compound  space group  system  functional  remark  result
TiZrTe4  #10  Mg incorporated on the Ti sublattice, 1 in 4  optPBE-vdW  -  mean density of states in a window of roughly ±0.4 eV centred on EF 0.381 states/eV per atom
ZnCaO2  #62  neutral O-site vacancy (6-fold site), 32-atom cell  r2SCAN  -  largest displacement magnitude among host-lattice atoms 0.629 angstrom
Pt2GeSi2  #11  (010) face, 3.6 Å film  r2SCAN  doubtful  mean density of states in a window of roughly ±0.2 eV centred on EF 0.275 states/eV per atom
WTiN2  #156  (11-20) face, 4.6 Å film  r2SCAN  -  ⟨dNN⟩ 1.939 angstrom; slab thickness between the outermost nuclei 3.632 angstrom; min. internuclear distance 1.872 angstrom
In4ZnCa5  #123  (110) face, 10.7 Å film  BEEF-vdW  doubtful: it includes the strain energy of another functional's geometry  surface formation energy 0.64 J m-2
ZnCd3S2Te2  #6  P incorporated on the S sublattice (next to 4 Cd), 1 in 8  r2SCAN  -  substitution energy 2.23 eV
Pd6HfCa  #123  -  HISS  -  mean density of states in a window of roughly ±0.4 eV centred on EF 0.221 states/eV per atom
In6PAsSb4  #1  -  r2SCAN  -  lattice parameter along the a axis 4.489 angstrom; b 7.407 angstrom; unit cell dimension c 11.89 angstrom
AlTi4C3  #194  -  r2SCAN  -  lattice parameter along the a axis 3.073 angstrom; unit cell dimension c 23.57 angstrom
GdAu2In  Fm-3m  (110) surface, 7.3 Å film  r2SCAN  -  WF 3.69 eV
GaPd2MgSr  #119  Zn incorporated on the Ga sublattice, 1 in 5  r2SCAN  -  mean density of states in a window of roughly ±0.4 eV centred on EF 0.424 states/eV per atom
Al4Ni2PtRu  #123  -  r2SCAN  -  mean density of states in a window of roughly ±0.4 eV centred on EF 0.368 states/eV per atom
Ta6GeSe11  #157  middle pair  LDA  doubtful: it includes the strain energy of another functional's geometry  energy change ΔE on forming the pair from isolated defects -0.479 eV
PdRh8  #139  (110) face, 11.4 Å film  HSE06  -  WF 5.23 eV
AlLu2LaO6  #31  (010) face, 11.1 Å film  HISS  -  ionization potential (IP) 6.10 eV
Ta5TiC3  #146  neutral O interstitial, 36-atom cell  AM05  -  mean density of states in a window of roughly ±0.4 eV centred on EF 0.408 states/eV per atom